{"formula": "VCo2PdN", "sg": "P4/mmm", "xc": "r²SCAN", "volume [Å³ per atom]": 11.3}
{"formula": "VPb", "sg": "P2_13", "xc": "PBEsol+DMFT", "long-time d-shell moment in the paramagnet (maximum over sites) [Bohr magnetons]": 1.313, "maximum instantaneous local moment of a d shell [Bohr magnetons]": 2.444, "mass enhancement m*/m": 2.384}
{"formula": "CrAu8", "sg": "I4/mmm", "xc": "r²SCAN", "remark": "doubtful: it includes the strain energy of another functional's geometry", "ΔH_f [eV per atom]": -0.03}
{"formula": "Rn", "sg": "P63/mmc", "xc": "rVV10", "hole effective mass (harmonic mean over directions) [m0]": 0.919}
{"formula": "SrBi2S4", "sg": "R-3m", "xc": "MACE-MPA-0+D3(BJ) (machine-learned potential)", "ΔH_f [eV per atom]": -0.99}
{"formula": "NbRh5", "sg": "Cmmm", "xc": "r²SCAN", "DOS within ~0.2 eV of E_F [states/eV per atom]": 0.759}
{"formula": "Cu2CoAl4", "sg": "P4/mmm", "xc": "PBEsol", "ΔH_f [eV per atom]": -0.30}
{"formula": "Pt6Ni5Si", "sg": "Cmmm", "xc": "HISS", "remark": "doubtful: the run may have ended in a false, metastable or unconverged electronic or spin state", "magnetic moment [Bohr magnetons per atom]": 0.52}
{"formula": "W2HfS5Te", "sg": "P3m1", "xc": "vdW-DF2", "remark": "doubtful: it includes the strain energy of another functional's geometry", "ΔH_f [eV per atom]": -0.79}
{"formula": "Sn3Mo2SSe9", "sg": "P3m1", "xc": "r2SCAN+rVV10", "ΔH_f [eV per atom]": -0.39}
{"formula": "Sr4Hf3O10", "sg": "I4/mmm", "case": "-0.5% isotropic strain within the (110) plane", "xc": "PBEsol", "volume [Å³ per atom]": 14.2}
{"formula": "urea phase IV (CH4N2O)", "case": "under 2 GPa pressure", "xc": "HISS", "calculated E_g [eV]": 7.85}
{"formula": "face-centered cubic Pt", "measured": "C11 = 346.7 GPa (cubic, single crystal), C12 = 250.7 GPa (single crystal, 300 K), C44 = 76.5 GPa (single crystal, 300 K)", "xc": "GFN1-xTB (tight binding)", "elastic stiffness c11 [GPa]": 197.8, "elastic stiffness c12 [GPa]": 191.8, "elastic stiffness c44 [GPa]": -30.68}
{"formula": "CdIn4P4S", "sg": "R3m", "case": "+2% biaxial strain in the (0001) plane", "xc": "PET-OMat-S (machine-learned potential)", "strain energy [meV atom⁻¹]": 7.510, "⟨σ_∥⟩ (tension positive) [GPa]": 2.238}
{"formula": "BiS2", "sg": "C2/c", "xc": "PBEsol", "volume [Å³ per atom]": 24.4}
{"formula": "FeCo5Ga6", "sg": "Immm", "xc": "SOGGA", "remark": "doubtful: it includes the strain energy of another functional's geometry", "ΔH_f [eV per atom]": -0.36}
{"formula": "FePd4Ni4", "sg": "C2/m", "xc": "PBEsol", "magnetic moment [Bohr magnetons per atom]": 0.77}
{"formula": "orthorhombic SiS2", "sg": "Ibam", "case": "-1% uniaxial strain parallel to [001]", "xc": "MACE-MPA-0+D3(BJ) (machine-learned potential)", "strain energy [meV atom⁻¹]": 0.915, "σ_uniaxial (tensile > 0) [GPa]": -1.220}
{"formula": "Pt3Cu4", "sg": "R3m", "case": "+2% biaxial strain in the (0001) plane, other dimensions held", "xc": "HSE12s", "DOS within ~0.2 eV of E_F [states/eV per atom]": 0.334}
{"formula": "Pb4GaNbO8", "sg": "Cmmm", "case": "under 2 GPa pressure", "xc": "HSE06", "volume [Å³ per atom]": 14.1}
{"formula": "In2Ga2GeO8", "sg": "C2/m", "case": "-3% isotropic strain within the (001) plane", "xc": "MACE-MPA-0 (machine-learned potential)", "volume [Å³ per atom]": 12.5}
{"formula": "W2CoPt2Ni", "sg": "P4mm", "xc": "r²SCAN", "magnetic moment [Bohr magnetons per atom]": 0.38}
{"formula": "C8H6N2O2Te4", "sg": "P-1", "case": "+1% isotropic strain within the (010) plane", "xc": "r2SCAN+D3(BJ)", "volume [Å³ per atom]": 14.8}
{"formula": "ZrRhAl5", "sg": "P4/mmm", "case": "-2.4% isotropic strain within the (100) plane", "xc": "r²SCAN", "remark": "doubtful", "strain energy [meV atom⁻¹]": 19.07}